Crystal & System & Theory & Remark & Result \\
\hline
amorphous Al2O3 with 7.2 OH per nm² & N atom (bonded to 2 C and Si; accepting an H bond from O) of intact adsorbed SiMe2(NMe2)2, coverage 0.90 per nm² & r2SCAN+rVV10 & one small patch, and a learned potential made the glass; the surface is metastable, as it has a lower form & bond length N-C 1.47 Å; bond length N-Si 1.76 Å; hydrogen-bond length from H to its acceptor (accepted from O) 1.72 Å; height above the adsorbate-free surface's top heavy atom 0.8 Å \\
hydroxylated monoclinic HfO$_2$($\bar{1}$11) surface (2.3 terminal OH/nm², 2.3 bridging OH/nm²) & N atom (in C6H18HfN3O3; bonded to 2 C and Hf) of the adsorbed product of the step O-Hf(NMe2)3* + O3 → O-Hf(NMe2)2(NMeCH2-OOOH)* (earlier: Hf(NMe2)4 binds at O-H and loses NMe2 as HNMe2), coverage 0.76 per nm² & r2SCAN+rVV10 & the product may have lower forms & bond length N-C 1.45 Å; bond length N-Hf 2.05 Å; height above the adsorbate-free surface's top heavy atom 2.8 Å \\